First-principles data

Crystal & Space group & Theory & Remark & ΔH$_{f}$ [eV per atom] \\
\hline
Ti$_{3}$RhCo$_{5}$Ir$_{3}$ & P2/m, monoclinic & mBEEF & doubtful: it includes the strain energy of another functional's geometry & -0.47 \\
CdPb$_{5}$S$_{6}$ & C2/m, monoclinic & r2SCAN & - & -0.69 \\
TaNb5Mo6 & Immm & vdW-DF3-opt1 & doubtful: it includes the strain energy of another functional's geometry & -0.14 \\
LaZr$_{2}$Ga$_{2}$ & I4/mmm, tetragonal & PBEsol & - & -0.45 \\
La7YGe3Se5 & R3m & PET-OMat-S (machine-learned potential) & - & -1.61 \\
PdPtNi$_{4}$B$_{2}$ & Amm2, orthorhombic & PBEsol & - & -0.27 \\
MgHg$_{2}$Te$_{3}$ & Imm2, orthorhombic & PET-MAD-S 1.6+D3(BJ) (machine-learned potential) & - & -0.48 \\
FrRhF$_{6}$ & R$\bar{3}$, rhombohedral & r2SCAN & - & -2.07 \\
Sr$_{3}$CaSn$_{2}$O$_{8}$ & Amm2, orthorhombic & PBEsol & - & -2.48 \\
V$_{4}$Nb$_{2}$MoWTe$_{16}$ & Amm2, orthorhombic & r2SCAN+rVV10 & - & -0.38 \\
ZrMn6AlSn5 & P-6m2 & PBEsol & - & -0.18 \\
CsRb$_{3}$Ir$_{2}$Cl$_{2}$Br$_{10}$ & Pmm2, orthorhombic & r2SCAN & - & -1.29 \\